| Compound | Space group | Functional | Calculated band gap [eV] |
|---|---|---|---|
| monoclinic Na₃LiZr₂O₆ | C2/m, monoclinic | G0W0 with spin-orbit coupling | 6.99 |